rev-vdW-DF2 predicts that Sc2Ge2Te5 (P-3m1) has a calculated smallest direct gap of 0.776 eV.